DFT results

CdSnSe₂ (space group P4/mmm), In on the Cd site (InCd), 1 in 8
functional: GGA-PBEsol
substitution energy: -0.05 eV

Zn₂Na₂O₃ (space group P4₃2₁2), Cl on the O site (ClO) (4-fold site), 1 in 12
functional: PBEsol+D3(BJ)
remark: doubtful: it includes the strain energy of another functional's geometry
substitution energy: 2.09 eV

Os₂CsO₆ (space group I4₁/amd), C on the O site (CO), 1 in 24
functional: GGA-PBE
remark: doubtful: it includes the strain energy of another functional's geometry
substitution energy: 3.72 eV

Ga₂PAs (space group R3m), Sn on the As site (SnAs) (site 2 of 2), 1 in 8
functional: GGA-PBE
remark: doubtful: it includes the strain energy of another functional's geometry
substitution energy: 1.58 eV

Pd₄Pt₂Si₃ (space group Amm2), Au on the Pd site (AuPd) (site 1 of 3), 1 in 16
functional: SevenNet-l3i5 (machine-learned potential)
substitution energy: 1.33 eV

γ-Zn₈Ag₅, Mg on the Zn site (MgZn) (12-fold site), 1 in 16
functional: LDA
remark: doubtful: it includes the strain energy of another functional's geometry
substitution energy: -0.36 eV

Ga5P2As3 (space group R3m), N substituting for P (site 2 of 2), 1 in 8
functional: GGA-PBEsol
substitution energy: 1.30 eV

TiSnS3Se (space group P3m1), Sb substituting for Se, 1 in 4
functional: PBE+D3(BJ)
remark: doubtful
substitution energy: 1.69 eV

cubic antiperovskite lithium oxychloride, Te on the Cl site (TeCl), 1 in 8
functional: GGA-PBEsol
substitution energy: 3.79 eV

AlGa₃In₂N₆ (space group P3m1), C on the N site (CN) (site 2 of 6), 1 in 18
functional: GGA-PBE
substitution energy: 3.40 eV

NaSnP (space group P63mc), Bi substituting for Sn, 1 in 8
functional: r²SCAN
substitution energy: 1.06 eV

Ti3VAl2C2 (space group P3m1), Mn substituting for Ti (site 3 of 3), 1 in 12
functional: GGA-PBEsol
substitution energy: 1.32 eV

Ge₃Si₃N₈ (space group R3̄m), O on the N site (ON) (next to 3 Ge and 1 Si), 1 in 16
functional: MACE-MPA-0 (machine-learned potential)
substitution energy: -1.71 eV

zirconium titanate (space group Pmc2₁), Cl on the O site (ClO) (next to 1 Ti and 2 Zr), 1 in 16
functional: MACE-MPA-0 (machine-learned potential)
remark: doubtful
substitution energy: 2.85 eV

CdO (space group F-43m), Ga substituting for Cd, 1 in 16
functional: PBEsol+D3
remark: doubtful: it includes the strain energy of another functional's geometry
substitution energy: -2.75 eV

RbNaH2O2 (space group Pm), Ba substituting for Rb, 1 in 6
functional: r²SCAN
remark: doubtful: it includes the strain energy of another functional's geometry
substitution energy: -1.39 eV